Simulation summary

[LDA] argutite (GeO2), +2% uniaxial strain along [100], other dimensions held: strain energy per atom = 3.334 meV atom⁻¹, σ_uniaxial (tensile > 0) = 5.838 GPa
[PET-MAD-S 1.6+D3(BJ) (machine-learned potential)] AlSb in F-43m, +2% biaxial strain in the (111) plane: strain energy per atom = 8.404 meV atom⁻¹, half-trace of the in-plane stress tensor (compression negative) = 2.204 GPa
[GFN1-xTB (tight binding)] Al2PAs in P3m1, +1.2% shear strain between [1-100] and [0001]: strain energy per atom = 0.257 meV atom⁻¹, stress in shear = 0.318 GPa
[SevenNet-l3i5 (machine-learned potential)] Cd4Te3Se in P-43m, -0.5% biaxial strain in the (111) plane: strain energy per atom = 0.350 meV atom⁻¹, half-trace of the in-plane stress tensor (compression negative) = -0.324 GPa
[PET-OMAD-S (machine-learned potential)] TaNbVC2 in R3m, +2.25% uniaxial strain along [0001]: strain energy per atom = 5.802 meV atom⁻¹, σ_uniaxial (tensile > 0) = 6.696 GPa
[MACE-MPA-0 (machine-learned potential)] GaAlO3 in Cm, -1% biaxial strain in the (001) plane: strain energy per atom = 2.291 meV atom⁻¹, half-trace of the in-plane stress tensor (compression negative) = -3.567 GPa
[PBE] magnesite (MgCO3) in R-3c, +1.2% uniaxial strain along [11-20]: strain energy per atom = 0.749 meV atom⁻¹, σ_uniaxial (tensile > 0) = 2.363 GPa
[PBEsol] SnSi3C4 in P3m1, +1.5% biaxial strain in the (0001) plane: strain energy per atom = 7.724 meV atom⁻¹, half-trace of the in-plane stress tensor (compression negative) = 6.872 GPa
[PBE] CdZnW2O8 in P2, +1.6% uniaxial strain along [001], other dimensions held: strain energy per atom = 2.058 meV atom⁻¹, σ_uniaxial (tensile > 0) = 3.634 GPa
[PET-OMat-S (machine-learned potential)] SnSi7C8 in Cm, -1.5% uniaxial strain along [001]: strain energy per atom = 3.001 meV atom⁻¹, σ_uniaxial (tensile > 0) = -5.860 GPa
[PBEsol] wurtzite InN, -3% biaxial strain in the (10-10) plane: strain energy per atom = 19.03 meV atom⁻¹, half-trace of the in-plane stress tensor (compression negative) = -6.572 GPa
[PBE] Cs3Cl2Br in Immm, -3.6% uniaxial strain along [100]: strain energy per atom = 2.521 meV atom⁻¹, σ_uniaxial (tensile > 0) = -0.431 GPa
[GFN1-xTB (tight binding)] 3C-SiC, +2% biaxial strain in the (001) plane: strain energy per atom = 9.586 meV atom⁻¹, half-trace of the in-plane stress tensor (compression negative) = 6.724 GPa
[rigid-ion Morse (force field)] SnSiO4 in Cmmm, +2.4% biaxial strain in the (001) plane: strain energy per atom = 16.69 meV atom⁻¹, half-trace of the in-plane stress tensor (compression negative) = 10.63 GPa
[r2SCAN] Sn2GeSe3 in P-3m1, +1.5% shear strain between [11-20] and [0001]: strain energy per atom = 0.946 meV atom⁻¹, stress in shear = 0.796 GPa
[PBE] In3N2P in Cm, +1.8% shear strain between [001] and [010]: strain energy per atom = 0.605 meV atom⁻¹, stress in shear = 0.568 GPa
[SevenNet-0 (machine-learned potential)] MgHf2O5 in Cmcm, -1% biaxial strain in the (010) plane: strain energy per atom = 2.086 meV atom⁻¹, half-trace of the in-plane stress tensor (compression negative) = -2.498 GPa
[PBE] Cu4In3Sn in Pmm2, +2.4% uniaxial strain along [001], other dimensions held (remark: doubtful): strain energy per atom = 3.790 meV atom⁻¹
[optB88-vdW] W4S3Se2Te3 in Pm, +3% biaxial strain in the (001) plane: strain energy per atom = 23.91 meV atom⁻¹, half-trace of the in-plane stress tensor (compression negative) = 5.139 GPa
[optB88-vdW] ZrSSe in C2/m, +1.5% uniaxial strain along [010]: strain energy per atom = 1.939 meV atom⁻¹, σ_uniaxial (tensile > 0) = 1.668 GPa
[PBE] Sr2MgIrO6 in Fm-3m, -3.6% biaxial strain in the (001) plane, other dimensions held (remark: not the ground state; doubtful): strain energy per atom = 35.04 meV atom⁻¹
[PET-OMat-S (machine-learned potential)] Zn5STe4 in R3m, +2.4% biaxial strain in the (0001) plane, other dimensions held: strain energy per atom = 10.31 meV atom⁻¹, half-trace of the in-plane stress tensor (compression negative) = 2.337 GPa
[PBE] ZnHgSeTe in Pmm2, +1% biaxial strain in the (100) plane: strain energy per atom = 1.393 meV atom⁻¹, half-trace of the in-plane stress tensor (compression negative) = 0.773 GPa
[PBEsol] Y2PtPdBi2 in R3m, +1.12% shear strain between [11-20] and [1-100]: strain energy per atom = 0.332 meV atom⁻¹, stress in shear = 0.497 GPa